DFT results

compound & system & functional & remark & thermochemical threshold energy at 0 K [eV] \\
\hline
dissociative ionization of gaseous Fe(C$_4$H$_6$)(CO) by electron impact to give Fe(C$_4$H$_6$) + CO⁺ + 2 e⁻ & ligand: butadiene & B2GP-PLYP-D3(BJ)//ωB97X-D3(BJ) & not checked against measurements & 15.98 \\
gas-phase dissociative electron attachment e⁻ + GaMe3(AsH3) → GaMe3⁻ + AsH3 & - & CCSD(T)//ωB97X-D3(BJ) & not checked against measurements & 0.33 \\
the gas-phase dissociative ionization e⁻ + BBr3(SMe2) → BBr3⁺ + Me2S + 2 e⁻ & - & B2GP-PLYP-D3(BJ)//ωB97X-D3(BJ) & not checked against measurements & 11.19 \\
polar dissociation of an isolated IrOCl2 molecule to IrCl2⁺ and O⁻ by electron impact & - & CCSD(T)//ωB97X-D3(BJ) & not checked against measurements; some of this molecule's thresholds have a large triples correction & 12.88 \\
e + SnH$_3$(SH) → H + SnH$_2$(SH)+ + 2e (dissociative ionization, gas phase) & - & PBE0-D3(BJ)//ωB97X-D3(BJ) & not checked against measurements & 10.27 \\
gas-phase ion-pair formation e⁻ + SnCl3(StBu) → SnCl3⁻ + StBu⁺ (rearranged) + e⁻ & - & PBE0-D3(BJ)//ωB97X-D3(BJ) & not checked against measurements & 5.09 \\
gas-phase dissociative electron attachment e⁻ + SnCl4(SMe2) → SnCl4⁻ + Me2S & - & B2GP-PLYP-D3(BJ)//ωB97X-D3(BJ) & not checked against measurements & -1.90 \\
gas-phase dissociative ionization e⁻ + SnMe(NH2)2 → Sn(NH2)2 + CH3⁺ + 2 e⁻ & - & ωB97M-V//ωB97X-D3(BJ) & not checked against measurements & 10.59 \\
e + SnF$_4$(OH$_2$) → F + SnF$_3$(OH$_2$)+ + 2e (dissociative ionization, gas phase) & - & PBE0-D3(BJ)//ωB97X-D3(BJ) & not checked against measurements & 12.84 \\
gas-phase dissociative ionization e⁻ + Hf(OMe)4(NHMe2) → Hf(OMe)4⁺ + HNMe2 + 2 e⁻ & - & PBE0-D3(BJ)//ωB97X-D3(BJ) & not checked against measurements & 9.64 \\
gas-phase dissociative electron attachment e⁻ + SnH3(NHtBu) → SnH2(NHtBu) + H⁻ & - & PBE0-D3(BJ)//ωB97X-D3(BJ) & not checked against measurements & 2.31 \\
electron-induced dipolar dissociation of gaseous SnCl$_3$(O$_2$CH) into Cl⁻ and SnCl$_2$(O$_2$CH)⁺ & - & B2GP-PLYP-D3(BJ)//ωB97X-D3(BJ) & not checked against measurements & 7.88 \\
dissociative ionization of gaseous TaCl(NH$_2$) by electron impact to give TaCl + NH$_2$⁺ + 2 e⁻ & - & B2GP-PLYP-D3(BJ)//ωB97X-D3(BJ) & not checked against measurements; a ground state's spin is unsure; spin-contaminated & 15.75 \\
gas-phase dissociative ionization e⁻ + AlH(SiMe3) → AlH⁺ + SiMe3 + 2 e⁻ & - & CCSD(T)//ωB97X-D3(BJ) & not checked against measurements & 9.78 \\
gas-phase dissociative ionization e⁻ + Mo(NtBu)(NMe2)2 → Mo(NMe2)2 + NtBu⁺ (rearranged) + 2 e⁻ & - & B2GP-PLYP-D3(BJ)//ωB97X-D3(BJ) & not checked against measurements; a ground state's spin is unsure & 11.20 \\
gas-phase dissociative ionization e⁻ + InH2(iPr) → InH2⁺ + iPr + 2 e⁻ & - & B2GP-PLYP-D3(BJ)//ωB97X-D3(BJ) & not checked against measurements & 8.94 \\
formation of a rearranged CFBrCF⁺ ion via e⁻ + C$_2$F$_3$Br → CFBrCF⁺ + F + 2e⁻ in the gas phase & parent molecule: bromotrifluoroethylene & r2SCAN-D4//ωB97X-D3(BJ) & a ground state's spin is unsure & 14.82 \\
gas-phase dissociative electron attachment e⁻ + GeCp2 → GeCp⁻ (rearranged) + Cp & - & PBE0-D3(BJ)//ωB97X-D3(BJ) & not checked against measurements & 2.08 \\
the gas-phase ion-pair formation e⁻ + GeH3(OH) → GeH3⁺ + OH⁻ + e⁻ & - & B2GP-PLYP-D3(BJ)//ωB97X-D3(BJ) & not checked against measurements & 10.41 \\
gas-phase dissociative electron attachment e⁻ + TeMe(NHMe) → Te(NHMe)⁻ + CH3 & - & CCSD(T)//ωB97X-D3(BJ) & not checked against measurements & 0.52 \\
the gas-phase dissociative electron attachment e⁻ + InHI → InI + H⁻ & - & B2GP-PLYP-D3(BJ)//ωB97X-D3(BJ) & not checked against measurements & 0.20 \\
gas-phase dissociative attachment (e + CH$_2$(SiH$_3$)$_2$ → SiH$_3$⁻ + CH$_2$SiH$_3$) & parent molecule: 1,3-disilapropane & r2SCAN-D4//ωB97X-D3(BJ) & not checked against measurements & 2.14 \\
gas-phase dissociative electron attachment e⁻ + AuMe(NH3) → Au(NH3)⁻ (as loosely held pieces) + CH3 & - & PBE0-D3(BJ)//ωB97X-D3(BJ) & not checked against measurements & 1.46 \\
gas-phase dissociative ionization e⁻ + TeH(tBu) → TeH + tBu⁺ + 2 e⁻ & - & B2GP-PLYP-D3(BJ)//ωB97X-D3(BJ) & not checked against measurements & 8.70 \\